Computed values

Task: estimate the HSE06 hybrid DFT result for RbNbB2O6 (No. 31).
Answer: computed direct gap Eg^dir 5.07 eV